{"formula": "tetragonal Ta₄MoTe₂", "sg": "I4/mmm, No. 139", "xc": "r²SCAN+rVV10", "formation energy from the elements [eV/atom]": -0.21}